Simulation summary

Formula, Symmetry, Case, Functional, Remark, Result
Ni2CaSi, P63/mmc, -, DFT-r2SCAN, not checked against measurements, "(ρ₀λ)_a, constant mean free path 7.33 ×10⁻¹⁶ Ω m²; resistivity–mean free path product for transport along c, constant-λ approximation 35.9 ×10⁻¹⁶ Ω m²; directionally averaged resistivity–mean free path product, constant-λ approximation 9.98 ×10⁻¹⁶ Ω m²"
Hf2Pt3, I4/mmm, r2SCAN structure, DFT-HSE06, the lattice has imaginary phonons at 295 K in one or more functionals, "(ρ₀λ)_a, constant mean free path 11.3 ×10⁻¹⁶ Ω m²; resistivity–mean free path product for transport along c, constant-λ approximation 22.4 ×10⁻¹⁶ Ω m²; product of bulk resistivity and electron mean free path ρ_0λ (constant λ, conductivity averaged over directions) 13.5 ×10⁻¹⁶ Ω m²"
Pd2Ca5, C2/c, "r2SCAN-relaxed structure, b < c < a", DFT-PBEsol, -, "product of bulk resistivity and electron mean free path ρ_0λ (constant λ, conductivity averaged over directions) 28.0 ×10⁻¹⁶ Ω m²"
L12 Rh3Zr, -, -, LAK, not checked against measurements, ρ₀λ product (constant mean free path approximation) 7.41 ×10⁻¹⁶ Ω m²
MgGa2, P63/mmc, r2SCAN structure, DFT-r2SCAN, -, "(ρ₀λ)_a, constant mean free path 15.5 ×10⁻¹⁶ Ω m²; resistivity–mean free path product for transport along c, constant-λ approximation 22.3 ×10⁻¹⁶ Ω m²; product of bulk resistivity and electron mean free path ρ_0λ (constant λ, conductivity averaged over directions) 17.3 ×10⁻¹⁶ Ω m²"
AlNiZr, P-62m, cell and coordinates from the r²SCAN meta-GGA, DFT-HSE06, -, "(ρ₀λ)_a, constant mean free path 137 ×10⁻¹⁶ Ω m²; resistivity–mean free path product for transport along c, constant-λ approximation 9.35 ×10⁻¹⁶ Ω m²; product of bulk resistivity and electron mean free path ρ_0λ (constant λ, conductivity averaged over directions) 24.7 ×10⁻¹⁶ Ω m²"
LaRuSi3, I4mm, r2SCAN structure, DFT-HSE06, -, "(ρ₀λ)_a, constant mean free path 21.1 ×10⁻¹⁶ Ω m²; resistivity–mean free path product for transport along c, constant-λ approximation 12.7 ×10⁻¹⁶ Ω m²; product of bulk resistivity and electron mean free path ρ_0λ (constant λ, conductivity averaged over directions) 17.3 ×10⁻¹⁶ Ω m²"
AuGa2, Fm-3m, -, DFT-r2SCAN, not checked against measurements, ρ₀λ product (constant mean free path approximation) 10.5 ×10⁻¹⁶ Ω m²
ScHCl, R-3m, cell and coordinates from the r²SCAN meta-GGA, DFT-HSE06, "without dispersion, so weakly bound layers or chains may lie too far apart", "(ρ₀λ)_a, constant mean free path 63.1 ×10⁻¹⁶ Ω m²; resistivity–mean free path product for transport along c, constant-λ approximation 5350 ×10⁻¹⁶ Ω m²; product of bulk resistivity and electron mean free path ρ_0λ (constant λ, conductivity averaged over directions) 94.1 ×10⁻¹⁶ Ω m²"
In2Rh3S2, R-3m, cell and coordinates from the r²SCAN meta-GGA, DFT-r2SCAN, -, "(ρ₀λ)_a, constant mean free path 20.5 ×10⁻¹⁶ Ω m²; resistivity–mean free path product for transport along c, constant-λ approximation 20.1 ×10⁻¹⁶ Ω m²; product of bulk resistivity and electron mean free path ρ_0λ (constant λ, conductivity averaged over directions) 20.4 ×10⁻¹⁶ Ω m²"
In2PdSr, Cmcm, r2SCAN-optimized geometry with lattice parameters a < c < b, LAK, -, "(ρ₀λ)_a, constant mean free path 20.3 ×10⁻¹⁶ Ω m²; ρλ along the b axis at constant λ 23.1 ×10⁻¹⁶ Ω m²; resistivity–mean free path product for transport along c, constant-λ approximation 14.6 ×10⁻¹⁶ Ω m²; product of bulk resistivity and electron mean free path ρ_0λ (constant λ, conductivity averaged over directions) 18.7 ×10⁻¹⁶ Ω m²"
NiSc3Si3, C2/m, "r2SCAN-relaxed structure, b < a < c", LAK, -, "product of bulk resistivity and electron mean free path ρ_0λ (constant λ, conductivity averaged over directions) 24.5 ×10⁻¹⁶ Ω m²"
hcp zinc metal, P63/mmc, -, DFT-r2SCAN, not checked against measurements, "(ρ₀λ)_a, constant mean free path 10.4 ×10⁻¹⁶ Ω m²; resistivity–mean free path product for transport along c, constant-λ approximation 7.98 ×10⁻¹⁶ Ω m²; directionally averaged resistivity–mean free path product, constant-λ approximation 9.45 ×10⁻¹⁶ Ω m²"
AuLaGe, P63mc, cell and coordinates from the r²SCAN meta-GGA, DFT-r2SCAN, -, "(ρ₀λ)_a, constant mean free path 63.1 ×10⁻¹⁶ Ω m²; resistivity–mean free path product for transport along c, constant-λ approximation 166 ×10⁻¹⁶ Ω m²; product of bulk resistivity and electron mean free path ρ_0λ (constant λ, conductivity averaged over directions) 79.5 ×10⁻¹⁶ Ω m²"
LiC6, P6/mmm, -, DFT-PBEsol, not checked against measurements, "(ρ₀λ)_a, constant mean free path 9.47 ×10⁻¹⁶ Ω m²; resistivity–mean free path product for transport along c, constant-λ approximation 37.7 ×10⁻¹⁶ Ω m²; directionally averaged resistivity–mean free path product, constant-λ approximation 12.6 ×10⁻¹⁶ Ω m²"
SnPt5P, P4/mmm, cell and coordinates from the r²SCAN meta-GGA, r2SCAN + spin-orbit coupling, the lattice has imaginary phonons at 295 K in one or more functionals, "(ρ₀λ)_a, constant mean free path 20.2 ×10⁻¹⁶ Ω m²; resistivity–mean free path product for transport along c, constant-λ approximation 13.6 ×10⁻¹⁶ Ω m²; product of bulk resistivity and electron mean free path ρ_0λ (constant λ, conductivity averaged over directions) 17.4 ×10⁻¹⁶ Ω m²"
skutterudite Ru4BaSb12, -, cell and coordinates from the r²SCAN meta-GGA, DFT-HSE06, -, ρ₀λ product (constant mean free path approximation) 69.2 ×10⁻¹⁶ Ω m²
SrPdAs, P63/mmc, r2SCAN structure, r2SCAN + spin-orbit coupling, -, "(ρ₀λ)_a, constant mean free path 11.8 ×10⁻¹⁶ Ω m²; resistivity–mean free path product for transport along c, constant-λ approximation 105 ×10⁻¹⁶ Ω m²; product of bulk resistivity and electron mean free path ρ_0λ (constant λ, conductivity averaged over directions) 16.7 ×10⁻¹⁶ Ω m²"
Cd2Hg, I4/mmm, cell and coordinates from the r²SCAN meta-GGA, DFT-r2SCAN, -, "(ρ₀λ)_a, constant mean free path 11.0 ×10⁻¹⁶ Ω m²; resistivity–mean free path product for transport along c, constant-λ approximation 10.7 ×10⁻¹⁶ Ω m²; product of bulk resistivity and electron mean free path ρ_0λ (constant λ, conductivity averaged over directions) 10.9 ×10⁻¹⁶ Ω m²"
Sn5La3, Cmcm, "r2SCAN-relaxed structure, b < a < c", DFT-r2SCAN, -, "(ρ₀λ)_a, constant mean free path 30.3 ×10⁻¹⁶ Ω m²; ρλ along the b axis at constant λ 33.2 ×10⁻¹⁶ Ω m²; resistivity–mean free path product for transport along c, constant-λ approximation 21.2 ×10⁻¹⁶ Ω m²; product of bulk resistivity and electron mean free path ρ_0λ (constant λ, conductivity averaged over directions) 27.2 ×10⁻¹⁶ Ω m²"
Cu4Bi7S12, C2/m, "r2SCAN-relaxed structure, b < c < a", DFT-r2SCAN, -, "product of bulk resistivity and electron mean free path ρ_0λ (constant λ, conductivity averaged over directions) 79.4 ×10⁻¹⁶ Ω m²"
Sn2CuLi2, I41/amd, cell and coordinates from the r²SCAN meta-GGA, LAK, -, "(ρ₀λ)_a, constant mean free path 15.6 ×10⁻¹⁶ Ω m²; resistivity–mean free path product for transport along c, constant-λ approximation 19.4 ×10⁻¹⁶ Ω m²; product of bulk resistivity and electron mean free path ρ_0λ (constant λ, conductivity averaged over directions) 16.7 ×10⁻¹⁶ Ω m²"
Sn4AuNi2, R-3m, cell and coordinates from the r²SCAN meta-GGA, DFT-HSE06, -, "(ρ₀λ)_a, constant mean free path 10.3 ×10⁻¹⁶ Ω m²; resistivity–mean free path product for transport along c, constant-λ approximation 23.3 ×10⁻¹⁶ Ω m²; product of bulk resistivity and electron mean free path ρ_0λ (constant λ, conductivity averaged over directions) 12.6 ×10⁻¹⁶ Ω m²"
Sn2Ni3, Pnma, "r2SCAN-relaxed structure, b < a < c", r2SCAN + spin-orbit coupling, -, "(ρ₀λ)_a, constant mean free path 10.4 ×10⁻¹⁶ Ω m²; ρλ along the b axis at constant λ 17.0 ×10⁻¹⁶ Ω m²; resistivity–mean free path product for transport along c, constant-λ approximation 20.7 ×10⁻¹⁶ Ω m²; product of bulk resistivity and electron mean free path ρ_0λ (constant λ, conductivity averaged over directions) 14.8 ×10⁻¹⁶ Ω m²"
InPtSc, P-62m, cell and coordinates from the r²SCAN meta-GGA, DFT-r2SCAN, -, "(ρ₀λ)_a, constant mean free path 21.4 ×10⁻¹⁶ Ω m²; resistivity–mean free path product for transport along c, constant-λ approximation 9.50 ×10⁻¹⁶ Ω m²; product of bulk resistivity and electron mean free path ρ_0λ (constant λ, conductivity averaged over directions) 15.1 ×10⁻¹⁶ Ω m²"
B2 AuMg, Pm-3m, -, LAK, not checked against measurements, ρ₀λ product (constant mean free path approximation) 8.78 ×10⁻¹⁶ Ω m²
Heusler Pd2LiGe, Fm-3m, cell and coordinates from the r²SCAN meta-GGA, LAK, the lattice has imaginary phonons at 295 K in one or more functionals, ρ₀λ product (constant mean free path approximation) 7.81 ×10⁻¹⁶ Ω m²
Ru6ScP4, P-6m2, cell and coordinates from the r²SCAN meta-GGA, LAK, -, "(ρ₀λ)_a, constant mean free path 46.8 ×10⁻¹⁶ Ω m²; resistivity–mean free path product for transport along c, constant-λ approximation 9.47 ×10⁻¹⁶ Ω m²; product of bulk resistivity and electron mean free path ρ_0λ (constant λ, conductivity averaged over directions) 20.2 ×10⁻¹⁶ Ω m²"
beta-SnLi, I41/amd, cell and coordinates from the r²SCAN meta-GGA, LAK, -, "(ρ₀λ)_a, constant mean free path 19.6 ×10⁻¹⁶ Ω m²; resistivity–mean free path product for transport along c, constant-λ approximation 19.6 ×10⁻¹⁶ Ω m²; product of bulk resistivity and electron mean free path ρ_0λ (constant λ, conductivity averaged over directions) 19.6 ×10⁻¹⁶ Ω m²"
AgHf2, I4/mmm, cell and coordinates from the r²SCAN meta-GGA, DFT-HSE06, -, "(ρ₀λ)_a, constant mean free path 19.1 ×10⁻¹⁶ Ω m²; resistivity–mean free path product for transport along c, constant-λ approximation 29.3 ×10⁻¹⁶ Ω m²; product of bulk resistivity and electron mean free path ρ_0λ (constant λ, conductivity averaged over directions) 21.6 ×10⁻¹⁶ Ω m²"
B2 NiAl, Pm-3m, r2SCAN structure, LAK, -, ρ₀λ product (constant mean free path approximation) 7.30 ×10⁻¹⁶ Ω m²
Rh3La, P63/mmc, cell and coordinates from the r²SCAN meta-GGA, DFT-PBEsol, -, "(ρ₀λ)_a, constant mean free path 12.5 ×10⁻¹⁶ Ω m²; resistivity–mean free path product for transport along c, constant-λ approximation 15.2 ×10⁻¹⁶ Ω m²; product of bulk resistivity and electron mean free path ρ_0λ (constant λ, conductivity averaged over directions) 13.3 ×10⁻¹⁶ Ω m²"